PBEsol predicts that tetragonal PtInAl (space group I-4m2) (with +3.6% equibiaxial strain applied parallel to (001)) has a D(E) averaged from about 0.4 eV below to about 0.4 eV above EF of 0.394 states/eV per atom.

MACE-MPA-0 (machine-learned potential) predicts that neutral v_{O} (next to 4 Ga) in trigonal ScInGa₂O₆ (space group P3m1) (30-site supercell, all Δμ = 0 relative to the elemental phases) has a defect formation energy of 4.02 eV.

PBE gives the (100) surface of orthorhombic HfPtSi₂ (space group Pmn2₁) (thickness t = 4.1 Å) a work function Φ of 4.51 eV.

PBEsol predicts that hexagonal Zr₃Ti₂Si₃ (space group P6₃/mcm) has a D(E) averaged from about 0.4 eV below to about 0.4 eV above EF of 0.580 states/eV per atom.